At the r²SCAN with HSE06 band edges level, F on the O site in ZnAgAsO4 (space group I-4) shows an emission width at 300 K (hole capture at charge -1) of 0.44 eV.
According to r²SCAN+rVV10, the (-113) surface of C26H22Bi2Br6S4 (space group P-1) (ending in H over H2S, from the bulk band edges) has an ionization potential of 5.90 eV.
At the r²SCAN+rVV10 level, the (001) surface of HfSiTe (space group P4/nmm) (ending in Te over Hf) shows an outer atoms move out from slab middle (Te) of 0.00 Å.
According to r²SCAN+rVV10, a (100)-oriented In2Se surface (space group Pnnm) (In-terminated, with Se and In beneath) has a surface energy of 0.40 J/m2.